DFT (LDA) run on rhombohedral CoNiSi4 (cobalt nickel silicide) (R-3m), (11-20) surface, 5.7-Å-thick slab finished: work function = 5.06 eV
DFT-PBE run on ZrSe3 (zirconium selenide), phosphorus on the selenium site (4-fold site) in a sheet, 1/24 substitution finished: work function = 5.33 eV